SiCl2N(CH3)2(ads) → SiClN(CH3)2(ads) + Cl(ads) on CoSi2(110) with mixed Co/Si termination / r²SCAN+rVV10//rev-vdW-DF2 (remark: not checked against measurements) / reaction energy (each species adsorbed separately): 0.08 eV
reaction Al(N(CH3)2)(Cp)* → Al(N(CH3)2)* + (Cp)* on Al/Cu-terminated η2-CuAl(001) (axes b < c < a) / r²SCAN+rVV10//rev-vdW-DF2 (remark: this method puts whole depositions too far uphill) / reaction energy (each species adsorbed separately): -0.13 eV
GaN (0001) slab carrying 0.75 Cl per top Ga, ligand transfer Cl* + Al(CH3)3 → CH3* + AlCl(CH3)2, which hands CH3 to a top Ga atom (originally bonded to 3 N and 2 Cl), in-plane supercell area: 1.05 nm2 / rev-vdW-DF2//r²SCAN+rVV10 (remark: not checked against measurements; other bonds change too; the polar slab has an unscreened field) / reaction energy (from the separated reactants to the separated products): -0.59 eV / desorption energy of the gaseous product: 0.20 eV
dried amorphous SiO2, with strained, exposed Si and 1.4 free OH per nm², reaction O-H* + Si2Cl6 → O-Si(SiCl3)Cl2* + HCl (first ligand exchange; SiCl3 = trichlorosilyl), computational cell spanning 1.45 nm^2 / rev-vdW-DF2//r²SCAN+rVV10 (remark: not checked against measurements; one patch of a glass that a learned potential made) / reaction energy (from the separated reactants to the separated products): -0.70 eV / reaction energy (from the separated reactants to the adsorbed products, before desorption): -0.42 eV
Rh(acac)3(a) + O(a) = Rh(acac)2(a) + CH3C(O)2CHC(CH3)O(a) on Rh(211), acac: acetylacetonate / optB88-vdW//rev-vdW-DF2 (remark: this method puts whole depositions too far uphill) / reaction energy (each species adsorbed separately): -1.15 eV
formation of CH2OH* and H* from CH3OH* on the Ru(0001) slab with Cp preadsorbed at a surface density of 1.3 nm⁻², periodic surface cell of 1.59 square nanometres / rev-vdW-DF2 (remark: not checked against measurements) / reaction energy (each species adsorbed separately): -0.27 eV
β-Si3N4(0001) with a mixed termination of 6.0 NH2 nm⁻² and 6.0 NH nm⁻², etch step (*N)2(*NH)Si(OH) + HCl(g) → (*N)2(*NH)SiCl + H2O(g) (HCl replacing OH), lateral cell size: 1.50 nm² / HSE06-D3(BJ)//r²SCAN+rVV10 with a ωB97M-V cluster correction (remark: not checked against measurements) / reaction energy (from the separated reactants to the separated products): 0.27 eV / reaction energy (from the separated reactants to the adsorbed products, before desorption): -0.15 eV / desorption energy of the gaseous product: 0.43 eV
TiO2 (amorphous), reaction Ti-O + H2S → Ti-SH + H-O of one molecule with one Ti-O bond, for one representative 2.17 Å Ti–O bond, attacked Ti coordinated by 6 O, leaving O by 3 Ti, at 102° and 112° to the breaking bond / r²SCAN on r²SCAN+rVV10 geometries (remark: the same calculation in r2SCAN+rVV10 missed its lab check on reaction energies; a learned potential made the glass; other bonds change too; the search is unsure in glasses with a metal; the attacked bond doesn't fully break; includes a lasting rearrangement of the glass) / reaction energy (from the free gas and the empty glass, negative if favourable): 2.46 eV